- V2Mo, (110)-oriented film, ca. 11 Å thick, outermost vanadium exchanged for germanium: BEEF-vdW WF 4.37 eV
- UPt3 (P63/mmc), (10-10) surface, 9.8 Å film: MVS (remark: doubtful) WF 3.48 eV
- Ta2W2Mo (R-3m), (10-11) surface plane, 11.3 Å thick: r2SCAN+SOC WF 3.87 eV
- Ca2Cu2Sn (C2/c), (010) surface, 11.2 Å film: hybrid DFT (HSE06) WF 3.20 eV